| formula | space group | system | functional | result |
|---|---|---|---|---|
| NbPd | P4/mmm | - | r²SCAN+rVV10 | DOS within ~0.2 eV of EF 0.797 states/eV per atom; average band velocity magnitude at EF 5.158 10⁵ m/s |
| orthorhombic Mo2WTa3 | Cmmm | (100) surface, slab thickness = 4.6 Å | r²SCAN | DOS within ~0.2 eV of EF 1.250 states/eV per atom |
| hexagonal In3CoSc3Ge2 | P-62m | (10-10) surface, slab thickness = 12.1 Å | LDA | DOS within ~0.2 eV of EF 0.563 states/eV per atom |
| Ba3In2Bi4 | C2/m | - | GGA-PBEsol | DOS within ~0.2 eV of EF 0.262 states/eV per atom; Voigt–Reuss–Hill shear modulus 12.87 GPa; polycrystalline Young's modulus (Hill) 33.64 GPa; Hill-averaged Poisson ratio 0.307; longitudinal sound velocity vl (polycrystalline) 2.511 km s⁻¹; speed of sound (shear waves, polycrystal) 1.326 km s⁻¹ |